DFT results

compound, space group, case, theory, remark, result
clean (111) facet of Cu, -, "pyridine adsorbed, 0.88 nm² supercell", r2SCAN+rVV10, -, change in the cell's dipole moment on adsorption (positive if its positive end points outward) 0.82 e Å; change in work function upon adsorption -1.67 eV; ΔE_ZPE of adsorption 0.03 eV; molar entropy of adsorption (harmonic) at 250 °C and 1 bar -158 J/(mol K)
ion-pair production in the gas phase (e + SnFI3 → SnFI2⁺ + I⁻ + e), -, -, CCSD(T)//ωB97X-D3(BJ), not checked against measurements, thermodynamic energy threshold E_thr at 0 K 7.51 eV
gas-phase electron-impact dissociative ionization C2H5Br + e⁻ → Br⁺ + C2H5 + 2e⁻, -, parent molecule: bromoethane, PBE0-D3(BJ)//ωB97X-D3(BJ), -, thermodynamic energy threshold E_thr at 0 K 14.68 eV
(0001) face of ruthenium with 25% of its hcp hollows filled by oxygen in a 2×2 superstructure, -, "C atom (in C7H9; bonded to 2 H and 2 C) of the adsorbed product of the step Ru(EtCp)2 → Ru(EtCp)* + EtCp*, coverage 0.99 × 10¹⁴ cm⁻²", RPBE ΔSCF on r2SCAN+rVV10 geometries, not checked against measurements; the product may have lower forms, "core-level C 1s binding-energy shift (relative to C bonded to 2 H and 2 C in gaseous Ru(EtCp)2, after adding the adsorbate-free surface's work function) -0.50 eV"
"h-BN-like AlN with 4.17% B substitution on the cation sublattice, layers constrained to be planar", -, "lattice-matched in plane to wurtzite (0001), biaxially strained by -3%, one SQS supercell (Al46B2N48)", r2SCAN+rVV10, not checked against measurements, energy above the wurtzite film 657.4 meV per formula unit
Σ9 (221) twin boundary in B20 CoSi, -, -, r2SCAN, not checked against measurements; r2SCAN probably overstates its magnetism, GB energy 1.235 J/m^2; ΔV/A 0.31 Å
Cl on O's site in amorphous In-Zn oxide (In:Zn = 1:1), -, "at an O site originally bonded to Zn at 1.93 Å, In at 2.11 Å, In at 2.13 Å, In at 2.62 Å", HSE06, a learned potential made the glass; not checked against measurements; one site in one model; includes a lasting rearrangement of the glass, reaction energy ΔE for V_O (charge 0) + ½Cl2 → filled site (charge +1) with EF at the conduction band minimum (negative if favourable) -2.53 eV; reaction energy ΔE for V_O (charge +2) + ½Cl2 → filled site (charge +1) with EF at the conduction band minimum (negative if favourable) -2.50 eV
the gas-phase reaction Ga(dmamp) → Ga + dmamp, -, dmamp: 1-dimethylamino-2-methyl-2-propoxo, a collision-limit estimate on ωB97M-V//PBE0-D3(BJ), not checked against measurements, log10 of an upper bound on the high-pressure rate constant in s⁻¹ at 200 °C -29.7; log10 of an upper bound on the high-pressure rate constant in s⁻¹ at 300 °C -21.5; log10 of an upper bound on the high-pressure rate constant in s⁻¹ at 400 °C -15.7
gaseous AlMe2Cl, -, name: chlorodimethylaluminium (DMAC), CCSD(T)//ωB97X-D3(BJ), -, vertical IP 10.30 eV; adiabatic IE 9.57 eV
amorphous 1:1:2 indium-gallium-zinc oxide, -, "In atom (with a share of the trapped electrons; neighbours O at 2.07, 2.27, 2.28 and 2.32 Å; nearest metal Zn at 2.56 Å; 1.97 Å from the defect) at an O vacancy holding one H (charge -1; as H on metal; the missing O was bonded to 1 In and 2 Zn; nearest metals Zn at 1.6 Å, Zn at 1.9 Å, In at 2.0 Å, Zn at 3.0 Å and Zn at 3.1 Å)", r2SCAN, "not checked against measurements; a learned potential made the glass; it may ionize in a larger cell; metals trap two of the electrons, and in HSE06 such forms are almost never as stable as charge +1; without the cell's charged background, about 0.2 eV higher per unit of positive charge; with the core hole its sign may differ", "In 1s binding energy shift without final-state effects, relative to the In average in the defect-free film -0.29 eV; initial-state In 1s core-level binding energy shift relative to the same atom in the defect-free structure -0.06 eV"
a single In adatom on bare MgO(100), -, unreacted with the surface, r2SCAN+rVV10, this method missed its lab check, E_bind vs. free atom (> 0 if bound) 0.89 eV
amorphous In-Ga-Zn oxide (In:Ga:Zn = 5:1:3), -, "O atom (of a hydroxyl; neighbours Zn at 1.96 Å (which has 4 O), In at 2.20 Å (6 O), In at 2.63 Å (6 O); H at 0.997 Å; 1.0 Å from the defect) at interstitial H (charge +1; as a hydroxyl; nearest metals Zn at 2.4 Å, In at 2.5 Å, In at 2.8 Å, In at 3.0 Å and In at 3.1 Å), 1 eV broadening, energy scale calibrated to ZnO's measured peak", r2SCAN with half a core hole, not checked against measurements; a learned potential made the glass, O K-edge peak absorption cross section (single peak) 1.49 Mb
clean (0001) facet of Co, -, "reaction [C2H5O]* + MoO2Cl2 → Cl* + [C2H5O]MoO2Cl* at a full inhibitor layer of ethanol (bound by EtOH → C2H5O* + ½ H2; 5.4 per nm²), less one molecule per cell,, 1.47 nm² supercell", r2SCAN+rVV10, not checked against measurements; the reference layer relaxed to a lower form, adsorbed-product state energy with respect to the isolated reactants -2.83 eV; energy of the separated products relative to the separated reactants -0.53 eV
"slab model of the orthorhombic Pca21 HfO2 (111) surface (free-standing, 5 cation layers)", -, "polar axis along c, under -3% biaxial strain, clean surfaces labeled by the as-cut polarization", r2SCAN+rVV10, "this method missed its lab check; the film left that phase as it relaxed, and what it became depends on the search", "relaxation of the metal-layer spacing d_1,2 compared with the bulk crystal (first layer on the positive side of the polarization) -1.3 %; relaxation of the metal-layer spacing d_2,3 compared with the bulk crystal (first layer on the positive side of the polarization) 0.9 %; relaxation of the metal-layer spacing d_3,4 compared with the bulk crystal (first layer on the positive side of the polarization) 0.9 %; relaxation of the metal-layer spacing d_4,5 compared with the bulk crystal (first layer on the positive side of the polarization) -1.3 %"
gas-phase silylation reaction WBr5 + Si2H6 → W(SiH3)Br4 + SiH3Br, -, -, PBE0-D3(BJ)//ωB97X-D3(BJ), not checked against measurements; strong spin-orbit coupling is left out, activation enthalpy at 298 K relative to the separated reactants on the doublet surface 99.5 kJ/mol
rock-salt YSe, Fm-3m, -, r2SCAN + Boltzmann transport with electron-phonon scattering, this method missed its lab check; the lattice has imaginary phonons at 295 K in one or more functionals; the phonons aren't converged, "intrinsic (phonon-limited) resistivity ρ at 295 K 38.3 μΩ cm; phonon-limited electron mean free path at 295 K, calculated as ρλ divided by the phonon-limited resistivity 2.79 nm"
H/Ge(100)-(2×1) at one H per dimer atom, -, "BCl3 adsorbed, 1.28 nm² supercell", transition-state theory on HSE06-D3(BJ)//r2SCAN+rVV10, not checked against measurements, log10 k_des (k_des in s⁻¹) for desorption of the intact molecule at 150 °C 12.4
β-Si3N4(0001) with 6.0 NH2 and 6.0 NH per nm², -, "band of the rock of CH3 bonded to C (the higher in wavenumber of 2 such; 2 modes per cell) at the reacting site after the step N-H* + Hf(MeCp)2Me(OMe) → N-Hf(MeCp)2(OMe)* + CH4, 1.5 nm² cell", r2SCAN+rVV10, the product may have lower forms, relative contribution of the named vibration to the band 77 %
gaseous Se(OSiMe3)2, -, -, PBE0-D3(BJ), -, r(Se-O) between the central atom and the ligand 1.777 Å; IAO atomic charge at the Se center 0.68 e; Bader charge of the central Se atom 0.98 e
reaction Rh(chd)* → Rh* + chd* on Rh(111), -, "chd: 1,3-cyclohexadiene", harmonic transition-state theory on optB88-vdW//rev-vdW-DF2, the same calculation in rev-vdW-DF2 missed its lab check on barriers; DFT didn't follow the whole path, "log₁₀ of the forward rate constant kf (s⁻¹) at 200 °C 5.9; log₁₀ of the forward rate constant kf (s⁻¹) at 300 °C 7.1; log₁₀ of the forward rate constant kf (s⁻¹) at 400 °C 7.9; log10 of the reverse rate constant in s⁻¹ at 300 °C, per site at unit coverages 9.4"
vacancy of Sn in unsupported monolayer SnS in the puckered phase, -, -, rev-vdW-DF2, an unsure charge correction; such values missed their lab check, (+2/0) transition level above the valence band -0.28 eV; (+2/0) transition level below the conduction band 1.79 eV; charge-state transition energy E(+2/0) on the absolute vacuum scale -5.07 eV
gas-phase reaction GaH2(OiPr) → GaH(OiPr) + H, -, -, a collision-limit estimate on r2SCAN-D4//PBE0-D3(BJ), not checked against measurements, log10 of an upper bound on the high-pressure rate constant in s⁻¹ at 200 °C -18.7; log10 of an upper bound on the high-pressure rate constant in s⁻¹ at 300 °C -12.5; log10 of an upper bound on the high-pressure rate constant in s⁻¹ at 400 °C -8.2
amorphous Y2O3, -, "one H2O molecule, at one cell's lowest site, centred 2.41 Å from the nearest atom of the undisturbed glass, closest contact H to O 1.55 Å, at rest", r2SCAN+rVV10, "a learned potential made the glass; for the intact gas, which may also react with the glass", overall charge on the molecule by Bader partitioning -0.08 e; maximum intramolecular bond length d_max 1.023 Å; displacement of the most displaced atom of the amorphous host 0.24 Å; strain energy E_strain of the host glass 0.37 eV
Y-substituted wurtzite AlN (8.33% cation-site substitution), -, "(0001) thin film under -1% biaxial strain, one quasirandom Al44Y4N48 supercell", PBEsol, the same calculation in r2SCAN+rVV10 missed its lab check, "thickness-extensional coupling factor squared, k_t² 7.7 %"